Computed values

* YRh4Ge2(001) surface (P42/mnm), 9.6 Å film: DFT-PBEsol electronic density of states near the Fermi level (within about 0.2 eV) 0.947 states/eV per atom